cubic AcPd2Pb [#225] was studied in DFT-r2SCAN, where its net magnetic moment μ equals 0.00 μB/atom.
trigonal K2PdC6Sb2 [#164] was studied in r2SCAN+rVV10, where its net magnetic moment μ equals 0.00 μB/atom.
Within r2SCAN+D4, rhombohedral ZrNI [#166] is found to have a net magnetic moment μ of 0.00 μB/atom.
Within DFT-r2SCAN, tetragonal Li2Ca4Si2O9 [#121] is found to have a net magnetic moment μ of 0.00 μB/atom.
Within DFT-r2SCAN, orthorhombic Na2HPO4 [#31] is found to have a net magnetic moment μ of 0.00 μB/atom.
Within DFT-r2SCAN, monoclinic K2CdSnS4 [#7] is found to have a net magnetic moment μ of 0.00 μB/atom.
WCrMnAl [F-43m] was studied in DFT-PBE, where its net magnetic moment μ equals 0.50 μB/atom.
Within DFT (LDA), CuF3 [R-3c] is found to have a net magnetic moment μ of 0.00 μB/atom.
Within DFT-r2SCAN, tetragonal WMo2B2 [#127] is found to have a net magnetic moment μ of 0.00 μB/atom.
Within DFT-r2SCAN, tetragonal BaAc3 [#139] is found to have a net magnetic moment μ of 0.00 μB/atom.
orthorhombic LiCaMg3Ge3 [#25] was studied in DFT-r2SCAN, where its net magnetic moment μ equals 0.00 μB/atom.
Within DFT-r2SCAN, monoclinic Bi2ZnPdO6 [#15] is found to have a net magnetic moment μ of 0.00 μB/atom.